{"formula": "bcc iron", "case": "Ta_Fe, x_Ta = 6.25%", "xc": "DFT (PBEsol)", "cell parameter a [Å]": 2.823, "doped-site bond distance d_avg, averaged over the 8 nearest neighbours [Å]": 2.493, "atomic volume change ΔΩ/Ω_0 [%]": 3.806}
{"formula": "V4MnIr5", "sg": "P4/mmm", "xc": "DFT (PBEsol)", "cell parameter a [Å]": 2.692, "unit-cell parameter c [Å]": 18.29}
{"formula": "Ba3Ga2Si2", "sg": "C2/m", "case": "Ge_Si, 1 in every 10 substituted", "xc": "r2SCAN meta-GGA", "cell parameter a [Å]": 6.637, "lattice parameter b [Å]": 19.78, "unit-cell parameter c [Å]": 4.272, "doped-site bond distance d_avg, averaged over the 2 nearest neighbours [Å]": 2.584, "atomic volume change ΔΩ/Ω_0 [%]": 0.194}
{"formula": "C2Nb4PSn", "sg": "P-6m2", "xc": "r2SCAN meta-GGA", "cell parameter a [Å]": 3.279, "unit-cell parameter c [Å]": 12.72}